Calculated properties

r2SCAN+rVV10 run on AlGeSe3 in R-3 finished: heat of formation = -0.6 eV per atom
HSE run on Sr3Al2O6 in R3c finished: V/N = 15 Å³/atom
r2SCAN+rVV10 run on MgP4Te in Pmn21 finished: shear elastic modulus = 18 GPa, Young's modulus E = 45 GPa
r²SCAN run on NiCuBe2 in Fm-3m finished: shear elastic modulus = 83 GPa, Young's modulus E = 215 GPa
HSE06, with r2SCAN's spin-orbit correction run on Hg13Cd2As8Cl12 in P21/c finished: calculated band gap energy Eg of the photodiode material = 2.51 eV
r2SCAN+rVV10 run on CaMg(O2)2 in P21/c finished: calculated electronic band gap = 4.1 eV
r2SCAN+rVV10 run on Ag3AuIn2Ga2Te8 in P-4, temperature: 300 finished: r2SCAN BTE lattice thermal conductivity along c at 300 K = 0.42 W/m-K
r2SCAN with independent particles and HSE06's gap run on Ag2TaNbO6 in R3 finished: νd = 19.6, spread in the absorption edge across light polarizations = 0.02 eV, ε∞ (IPA) = 5.30, theoretical maximum solar cell efficiency for a film 500 nm thick = 0.6 %, α(589 nm) = 0.00 per μm
r2SCAN+U with independent particles and r2SCAN+U's gap, where absorption reaches 1 per μm run on Sr2OsMoO6 in P21/c (remark: by direct transitions alone, 0.35 eV above the indirect gap) finished: absorption onset (α = 1 μm⁻¹) = 1.17 eV
r²SCAN run on CoNi2Cu in R-3m (remark: the magnetic order is undecided) finished: net spin moment = 0.8 μ_B/atom
r2SCAN+rVV10 run on Mg3TeSe2 in Cc finished: bulk modulus B0 = 46 GPa
r2SCAN+rVV10 run on AlSe in P63/mmc finished: bulk modulus B0 = 31 GPa